DFT results

h-BN (P63/mmc), C on N's site next to a vacancy of N, at the measured lattice, charge +1, spin 1/2, about Cs symmetry, nucleus: B with 1 N at 1.41 Å and 1 C at 1.51 Å, 1.51 Å from the atom with the most spin | HSE06 (remark: in a test radical the isotropic part was over 25% off the all-electron value) | boron-11 hyperfine tensor eigenvalue closest to zero: -17.0 MHz | intermediate-magnitude principal value of A(¹¹B): -21.6 MHz | principal ¹¹B hyperfine coupling constant with the largest absolute value: -28.0 MHz | core contribution to A_iso(¹¹B): -3.30 MHz